Formula, Symmetry, Case, Theory, Result
(HCl)2(Cl2), Cm, -, r2SCAN+rVV10, enthalpy of formation -0.46 eV atom⁻¹
Rb3CdZn2F9, P-3m1, -, r²SCAN, shortest Zn–F bond length 2.03 Å; shortest Cd–F bond length 2.22 Å; shortest Rb–F bond length 2.95 Å
ScNi2Ge, P63/mmc, -, r²SCAN, elastic stiffness C11 278 GPa; elastic stiffness C12 118 GPa; elastic stiffness C13 81.1 GPa; elastic stiffness C33 207 GPa; elastic stiffness C44 64.7 GPa
hexagonal In₂La, P6/mmm, -, r²SCAN, resistivity–mean free path product along the worst axis 20.7 ×10⁻¹⁶ Ω m²
tetragonal PtCs₄S, P4/mmm, -, r²SCAN, elastic stiffness C11 22.2 GPa; elastic stiffness C12 13.2 GPa; elastic stiffness C13 8.9 GPa; elastic stiffness C33 26.0 GPa; elastic stiffness C44 3.9 GPa; elastic stiffness C66 8.7 GPa
Y6SnTe2Se3, C2/m, -, HSE, calculated band gap 0.00 eV
cubic OsYRb₂O₆, Fm3̄m, -, r²SCAN, density of states at the Fermi energy 0.37 per eV per atom
orthorhombic Pt₄MnMg₃, Pmma, -, r²SCAN, density of states at the Fermi energy including spin-orbit interaction 0.21 per eV per atom; E_coh with spin-orbit coupling 4.41 eV atom⁻¹
tetragonal Ni₄TmP₂, P4₂/mnm, -, r²SCAN, mean Bader charge on thulium atoms 1.68 e; mean Bader charge on nickel atoms -0.01 e; mean Bader charge on phosphorus atoms -0.82 e
Bi2O2(SeO4), Ccce, -, GW (G0W0 from r2SCAN), calculated band gap 3.94 eV
rhombohedral Zr₂CSe, R3̄m, -, r²SCAN, V_zz(Zr) 2.53 ×10²¹ V/m²; zirconium electric field gradient (EFG) asymmetry parameter 0.00; unsigned quadrupole coupling constant (QCC) of Zr 10.7 MHz; frequency of the uppermost Zr NQR line 3.22 MHz; V_zz(C) 0.25 ×10²¹ V/m²; carbon electric field gradient (EFG) asymmetry parameter 0.00
Sr2Rh2Sb, C2/c, 121Sb Mössbauer spectrum, r²SCAN, chemical isomer shift of antimony with respect to InSb 1.64 mm/s; Sb quadrupole coupling constant 1.54 mm/s; V_zz(Sb) -3.52 ×10²¹ V/m²; antimony electric field gradient (EFG) asymmetry parameter 0.91
monoclinic C₁₀H₈Br₂CdCl₂N₂, P2₁/c, -, HSE, "calculated smallest direct band-gap energy E_g,dir 4.71 eV; calculated band gap with SOC 4.66 eV"
tetragonal ordered ScMg₀.₈Zn₀.₂, P4/mmm, -, r²SCAN, 3d-projected local density of states at the Fermi level per eV per scandium atom 1.38; 3d-projected local density of states at the Fermi level per eV per zinc atom 0.024
rhombohedral Sr₂AgNaCl₆, R3, -, r2SCAN + spin-orbit coupling, r²SCAN energy gap with spin-orbit interaction 4.08 eV
triclinic TcCu₂TlCl₈, P1̄, -, r2SCAN+rVV10, net spin moment 0.00 μ_B/atom